SiMe3(NMe2) adsorbed on Si(100)-(2×1), with one NH2 and one H on each dimer, and every NH2 on the same side of the row, molecularly adsorbed at 0.85 per nm² | r²SCAN+rVV10 | surface preparation energy (distortion to the adsorption geometry) 0.01 eV | adsorbate strain energy (distortion/interaction analysis) 0.03 eV | interaction energy of the deformed adsorbate and surface -0.58 eV | nonlocal dispersion contribution to the adsorption energy -0.38 eV